We ran DFT-r2SCAN on an O atom (bonded to 1 In, 1 Ga and 2 Zn; to 1 Ga and 2 Zn without the defect; 3.12 Å from the defect) at interstitial H (charge -1; as a hydroxyl; nearest metals Ga at 2.4 Å, In at 2.6 Å, In at 2.6 Å, Zn at 3.0 Å and Ga at 3.2 Å) in non-crystalline InGaZnO4 formed by cooling at 270 kelvin per picosecond (remark: not checked against measurements; a learned potential made the glass; it may ionize in a larger cell; metals trap two of the electrons, and in HSE06 such forms are almost never as stable as charge +1; includes a lasting rearrangement of the glass; without the cell's charged background, about 0.2 eV higher per unit of positive charge; with the core hole its sign may differ) and found that its initial-state O 1s binding-energy shift (relative to its element's mean in the defect-free film) is -0.50 eV and its initial-state O 1s binding-energy shift (relative to the same atom without the defect) is 0.29 eV.